Calculated properties

- TaMnRu₆ in P4/mmm, #123: r2SCAN (remark: doubtful) density of states N(E) averaged over approximately E_F ± 0.2 eV 1.012 states/eV per atom, near-E_F spin polarization 3.45 %, largest single-site spin moment (m_max) 3.240 μB
- Co₂PdSi₂ in P4/mbm, #127, (100)-plane biaxial strain: -2.4%: PBEsol density of states N(E) averaged over approximately E_F ± 0.2 eV 0.511 states/eV per atom, total energy per atom referenced to zero strain 17.30 meV/atom, average in-plane stress (σ_xx + σ_yy)/2 (tensile > 0) -10.46 GPa
- WCoNi6 in P4/mmm: r2SCAN density of states N(E) averaged over approximately E_F ± 0.2 eV 0.573 states/eV per atom, near-E_F spin polarization -44.62 %, largest single-site spin moment (m_max) 2.075 μB
- Ti₅Ir in C2/m, #12: MS-B86bl density of states N(E) averaged over approximately E_F ± 0.2 eV 1.393 states/eV per atom